First-principles data

Compound  Space group  System  Method  DOS near E$_{F}$ (about ±0.2 eV) [states/eV per atom]
palladium silicide  #194  pressure: 6 GPa  DFT-PBE  0.446